formula, system, method, remark, "free-surface segregation energy from its most stable form, which pushes one Co off its site into an interstice, in bulk CoSi2 (negative if bound) (solute on the graphene fracture surface) [eV]"
interstitial N at the coincidence interface of Si-terminated CoSi2(111) with two sheets of graphene, "one solute atom per 1.10 nm², matched at 3:7 surface cells, rotated by 10.9°, graphene strained by 0.1% and 0.1%", r²SCAN+rVV10, "not checked against measurements; an idealized interface, with no sites tried inside the graphene", 3.23